DFT results

| crystal | space group | method | ΔHf [eV/atom] |
|---|---|---|---|
| Sr2CaTl2As4 | C2/m | PBEsol | -0.67 |